Simulation summary

Q: What does HSE06 give for Ca2CuNSe in P4/mmm?
A: The theoretical VBM–CBM gap is 1.5 eV.

Task: estimate the r²SCAN result for lanthanum cobalt iridium germanide (La2CoIr3Ge4) in P-4m2, tetragonal.
Answer: number of electrons in occupied 5d states per La atom 2.1, occupied La 5d band centre relative to E_F -2.87 eV, number of electrons in occupied 4f states per La atom 0.2, occupied La 4f band centre relative to E_F -1.87 eV, number of electrons in occupied 3d states per Co atom 7.9 and occupied Co 3d band centre relative to E_F -1.76 eV

Task: estimate the r2SCAN+U result for Na2RaCoV2O8 in P-3, trigonal.
Answer: energy above the ground-state hull 0.0 meV/atom, ρ 4.89 g/cc and formation energy E_f calculated with spin–orbit coupling (SOC) -2.433 eV/atom

Task: estimate the r2SCAN+U result for CoPdTeO6 in P-31c, trigonal.
Answer: electric field gradient (EFG) V_zz at cobalt nuclei 8.46 ×10²¹ V/m², EFG asymmetry parameter η at the Co site 0.00, magnitude of the Co quadrupole coupling constant 85.9 MHz, highest Co NQR frequency 18.4 MHz, electric field gradient (EFG) V_zz at tellurium nuclei 5.62 ×10²¹ V/m² and EFG asymmetry parameter η at the Te site 0.00